DFT results

1. NiSi [Pnma], randomly placed C atoms on Si sites, 6.2 per 100 lattice sites, or 12% of the Si sites: LDA on PBEsol geometries density of states at the Fermi level 0.31 states/(eV atom)
2. amorphous Rh20Al80, melt-quenched: LDA on PBEsol geometries (remark: a learned potential made the glass) N(E<sub>F</sub>) 0.30 states/(eV atom)
3. CoSi<sub>2</sub> [Fm-3m], self-supporting film (orientation (111), thickness 3.99 nm), 39 atomic layers, both faces Si-terminated and cut 0.77 Å above the next Co layer: RPBE on rescaled r²SCAN geometries density of states at the Fermi level 0.426 states/(eV atom)
4. TiSi<sub>2</sub> [Fddd], random substitution of titanium by silicon, 11.9 per 100 lattice sites, or 36% of the Ti sites: r²SCAN on PBEsol geometries (remark: the lattice partly rebuilt itself on relaxing; a cell changed shape, which a film might not allow; not fully relaxed) density of states at the Fermi level 0.37 states/(eV atom)
5. Cu [Fm-3m], freestanding nanowire (growth direction [110], diameter 0.48 nm), 4 atoms per repeat: DFT (r2SCAN) density of states at the Fermi level 0.265 states/(eV atom)
6. RuAl [Pm-3m], free-standing 1.47 nm diameter [100] nanowire, 38 atoms per repeat, as Al19Ru19: DFT (r2SCAN) (remark: magnetic here, unlike the bulk, perhaps spuriously; functionals differ widely on its moments) density of states at the Fermi level 0.684 states/(eV atom)
7. Rh [Fm-3m], random substitution of rhodium by silicon, 12.0 per 100 lattice sites: LDA on PBEsol geometries density of states at the Fermi level 1.1 states/(eV atom)
8. PtAl [P213], free-standing 1.18 nm diameter [111] nanowire, 64 atoms per repeat, as Al32Pt32: DFT (r2SCAN) density of states at the Fermi level 0.404 states/(eV atom)